Computed values

Q: What does optB88-vdW//r2SCAN+rVV10 give for the reaction MoO2Cl2 → MoOCl2* + O* at a full inhibitor layer of acetic acid (bound by AcOH → C2H3O2* + ½ H2; 7.6 per nm²) on bare Ru(0001) (1.57 nm² cell) (remark: not checked against measurements; the inhibitors move aside, over an unknown barrier)?
A: The apparent activation energy relative to the separated reactants is 1.89 eV, the shift of the transition-state energy by the inhibitor, inhibited less uninhibited surface, each at its best site is 4.36 eV and the ΔE<sub>rxn</sub> (separated reactants → adsorbed products) is 1.32 eV.

Q: What does ωB97M-V//r2SCAN+rVV10 give for the reaction O-[C5H13O2Si]* + MoO2Cl2 → O-MoO2Cl* + [C5H13O2Si]Cl at a full inhibitor layer of trimethoxy(propyl)silane (bound by Si(nPr)(OMe)3 + H* → SiC5H13O2* + CH4O; 0.7 per nm²) on methylated amorphous SiO2 (a model of SiOCH), with 2.8 Si-CH3 and 1.4 OH per nm² (1.45 nm² cell) (remark: not checked against measurements; one patch of a glass that a learned potential made; the slab may have a lower form)?
A: The apparent activation energy relative to the separated reactants is 0.68 eV, the activation barrier relative to the adsorbed state is 1.27 eV, the ΔE<sub>rxn</sub> (separated reactants → adsorbed products) is -0.19 eV and the energy of the separated products relative to the separated reactants is 0.66 eV.

Q: What does rev-vdW-DF2//r2SCAN+rVV10 give for the reaction AlMe2(OiPr) → AlMe(OiPr)* + Me* (AlMe2(OiPr) = isopropoxodimethylaluminium) at a full inhibitor layer of butanethiol (bound by BuSH → C4H9S* + ½ H2; 6.1 per nm²), less one molecule per cell, on pristine Cu(111) (lateral cell area: 1.48 nm²) (remark: not checked against measurements)?
A: The apparent activation energy relative to the separated reactants is 0.79 eV, the activation barrier relative to the adsorbed state is 1.38 eV, the shift of the transition-state energy by the inhibitor, inhibited less uninhibited surface, each at its best site is 1.53 eV and the ΔE<sub>rxn</sub> (separated reactants → adsorbed products) is -0.10 eV.

Q: What does r2SCAN on r2SCAN+rVV10 geometries give for the reaction Si-Si + NH3 → Si-NH2 + H-Si of one molecule with one Si-Si bond in hydrogenated amorphous silicon carbide (SiC:H) with 42% H (modelled as Si40C44H60) (at one 2.31 Å bond picked as typical, with the attacked Si bonded to 1 H, 2 C and 1 Si, and the leaving Si to 2 C and 2 Si at angles of 103°, 113° and 114° to the bond) (remark: barely checked against measurements; the glass is a bond-switching model; other bonds change too; probably about 0.2 eV too low, to judge by coupled cluster on molecules)?
A: The transition state energy E<sub>TS</sub> (referenced to the free gas and pristine glass) is 3.16 eV and the activation energy E<sub>a</sub> from the lowest-energy pre-reaction state at the bond is 3.00 eV.

Q: What does r2SCAN+rVV10 give for the reaction MoCl5 → MoCl4* + Cl* at a full inhibitor layer of ethanol (bound by EtOH + OH* → C2H5O* + H2O; 5.9 per nm²), less one molecule per cell, on amorphous HfO<sub>2</sub> with 6.7×10¹⁴ OH/cm² (lateral cell area: 1.19 nm²) (remark: not checked against measurements; one patch of a glass that a learned potential made)?
A: The apparent activation energy relative to the separated reactants is 1.06 eV and the shift of the transition-state energy by the inhibitor, inhibited less uninhibited surface, each at its best site is 3.64 eV.

Task: estimate the rev-vdW-DF2//r2SCAN+rVV10 result for the reaction Hf(MeCp)2Me(OMe) → C14H19HfO* + H* (by C-H scission; Hf(MeCp)2Me(OMe) = methoxo(methyl)bis(methylcyclopentadienyl)hafnium) at a full inhibitor layer of butanethiol (bound by BuSH → C4H9* + S* + ½ H2; 2.7 per nm²) on pristine W(110) (lateral cell area: 1.48 nm²) (remark: not checked against measurements).
Answer: apparent activation energy relative to the separated reactants 0.57 eV, activation barrier relative to the adsorbed state 1.38 eV, shift of the transition-state energy by the inhibitor, inhibited less uninhibited surface, each at its best site 2.96 eV and ΔE<sub>rxn</sub> (separated reactants → adsorbed products) -0.16 eV

Task: estimate the r2SCAN+rVV10 result for the reaction Mo(C6H6)2 → Mo(C6H6)* + C6H6 on amorphous WO3 with 4.1 OH per nm² (a model of tungsten's native oxide) (1.46 nm² cell) (remark: this method missed its lab check on barriers; a lower path may exist; a structure isn't fully relaxed; from a constrained structure, not a true saddle; may be too low, as electrons probably enter the slab's coarsely sampled conduction band; one patch of a glass that a learned potential made).
Answer: apparent activation energy relative to the separated reactants -0.28 eV

Task: estimate the r2SCAN on r2SCAN+rVV10 geometries result for the reaction Si-H + HF → Si-F + H2 of one molecule with one Si-H bond in amorphous SiCN:H with a hydrogen content of 21 at.% (simulation cell Si<sub>46</sub>N<sub>32</sub>C<sub>26</sub>H<sub>28</sub>) (at one 1.49 Å bond picked as typical, with the attacked Si bonded to H at 1.49, N at 1.81, C at 1.94 and C at 2.13 Å, and the leaving H to 1 Si) (remark: barely checked against measurements; the glass is a bond-switching model; this glass's gap and easiest reactions may be those of defects; probably about 0.2 eV too low, to judge by coupled cluster on molecules).
Answer: transition state energy E<sub>TS</sub> (referenced to the free gas and pristine glass) 1.11 eV and activation energy E<sub>a</sub> from the lowest-energy pre-reaction state at the bond 2.01 eV

Q: What does r2SCAN on r2SCAN+rVV10 geometries give for the reaction Al-O + H2 → Al-H + H-O of one molecule with one Al-O bond in amorphous Al2O3 (at one 1.72 Å bond picked for a low transition state, with the attacked Al bonded to 4 O, and the leaving O to 3 Al at angles of 127° and 148° to the bond) (remark: barely checked against measurements; a learned potential made the glass; other bonds change too; probably about 0.2 eV too low, to judge by coupled cluster on molecules; the search is unsure in glasses with a metal; the attacked bond doesn't fully break; includes a lasting rearrangement of the glass; a higher saddle may lie on the way)?
A: The transition state energy E<sub>TS</sub> (referenced to the free gas and pristine glass) is 1.12 eV.

Q: What does rev-vdW-DF2 on r2SCAN+rVV10 geometries give for the reaction Si-CH3 + NH3 → Si-NH2 + CH4 of one molecule with one Si-CH3 bond in carbon-doped oxide (SiCOH) with one CH3 for every three Si (amorphous Si<sub>30</sub>C<sub>10</sub>O<sub>55</sub>H<sub>30</sub> model) (attack on Si bonded to 3 O and 1 C, cleaving one 1.83 Å bond to C that carries 3 H and 1 Si, at 110°, 111° and 112° to that bond, site chosen for low TS energy) (remark: barely checked against measurements; the glass is a bond-switching model; probably about 0.2 eV too low, to judge by coupled cluster on molecules)?
A: The transition state energy E<sub>TS</sub> (referenced to the free gas and pristine glass) is 1.88 eV and the activation energy E<sub>a</sub> from the lowest-energy pre-reaction state at the bond is 1.72 eV.

Q: What does HSE06-D3(BJ)//r2SCAN+rVV10 give for the reaction Hf(NMe2)4 → Hf(NMe2)3* + NMe2* (Hf(NMe2)4 = tetrakis(dimethylamido)hafnium) at a full inhibitor layer of 3-hexyne (bound by hexyne + H* → C6H11*; 2.8 per nm²), less one molecule per cell, on Cu<sub>2</sub>O(100) slab with 5.6 bridge-bonded OH per nm² (native Cu oxide model) (lateral cell area: 1.43 nm²) (remark: not checked against measurements; an unconfirmed saddle)?
A: The apparent activation energy relative to the separated reactants is 0.49 eV and the activation barrier relative to the adsorbed state is 1.38 eV.

Q: What does r2SCAN+rVV10 give for the reaction Si-N + HF → Si-F + H-N of one molecule with one Si-N bond in non-crystalline Si<sub>2</sub>N<sub>2</sub>O (one bond selected for low E<sub>TS</sub>, r = 1.75 Å, CN(attacked Si) = 4 N, CN(leaving N) = 3 Si, θ(Si–N–Si) = 115° and 154° relative to the bond) (remark: barely checked against measurements; a learned potential made the glass; probably about 0.2 eV too low, to judge by coupled cluster on molecules; the attacked bond doesn't fully break)?
A: The transition state energy E<sub>TS</sub> (referenced to the free gas and pristine glass) is -0.05 eV and the activation energy E<sub>a</sub> from the lowest-energy pre-reaction state at the bond is 0.39 eV.

Task: estimate the HSE06-D3(BJ)//r2SCAN+rVV10 result for the reaction O-H* + MoO2Cl2 → O-MoO2Cl* + HCl at a full inhibitor layer of (dimethylamino)trimethylsilane (bound by SiMe3(NMe2) + H* → SiC3H9* + C2H7N; 3.9 per nm²) on amorphous Ta<sub>2</sub>O<sub>5</sub> with 4.7×10¹⁴ OH/cm² (lateral cell area: 1.27 nm²) (remark: not checked against measurements; from a constrained structure, not a true saddle; one patch of a glass that a learned potential made; the constraint may raise the top; the slab has a lower form; the true top may be higher).
Answer: apparent activation energy relative to the separated reactants 2.07 eV, activation barrier relative to the adsorbed state 2.61 eV and shift of the transition-state energy by the inhibitor, inhibited less uninhibited surface, each at its best site 3.45 eV

Task: estimate the rev-vdW-DF2 on r2SCAN+rVV10 geometries result for the reaction Si-O + H2O → Si-OH + H-O of one molecule with one Si-O bond in Si<sub>28</sub>B<sub>6</sub>P<sub>4</sub>O<sub>75</sub> glass (a borophosphosilicate with Si, B and P in the atomic proportions 14:3:2) (lowest value found among bonds of this type) (remark: barely checked against measurements; the glass is a bond-switching model; probably about 0.2 eV too low, to judge by coupled cluster on molecules; the molecule may have easier ways to react).
Answer: transition state energy E<sub>TS</sub> (referenced to the free gas and pristine glass) 0.29 eV

Task: estimate the r2SCAN+rVV10 result for the reaction [C7H5O2]* + MoCl5 → Cl* + [C7H5O2]MoCl4 at a full inhibitor layer of benzoic acid (bound by PhCOOH + NH2* → C7H5O2* + NH3; 4.3 per nm²), less one molecule per cell, on a-Si<sub>3</sub>N<sub>4</sub> with 4.3 NH<sub>2</sub>/nm² and 4.3 NH/nm² (lateral cell area: 1.16 nm²) (remark: not checked against measurements; its edge-sharing tetrahedra may be unusually reactive; one patch of a glass that a learned potential made; the slab has a lower form).
Answer: apparent activation energy relative to the separated reactants 1.54 eV, activation barrier relative to the adsorbed state 2.22 eV, ΔE<sub>rxn</sub> (separated reactants → adsorbed products) -0.29 eV and energy of the separated products relative to the separated reactants 0.17 eV

Q: What does r2SCAN+rVV10 give for the reaction Si-O + HF → Si-F + H-O of one molecule with one Si-O bond in organosilicate glass (SiCOH) with CH2 as a quarter of its bridges (modelled as Si32C16O48H32) (mean over 3 typical bonds) (remark: barely checked against measurements; the glass is a bond-switching model; probably about 0.2 eV too low, to judge by coupled cluster on molecules)?
A: The transition state energy E<sub>TS</sub> (referenced to the free gas and pristine glass) is 1.01 eV and the activation energy E<sub>a</sub> from the lowest-energy pre-reaction state at the bond is 1.51 eV.